Computed values

According to PBE, Al6PAs3Sb2 (No. 1) has an a-axis lattice constant of 4.142 angstrom, a b-axis length of 7.177 angstrom and a lattice parameter c of 10.98 angstrom.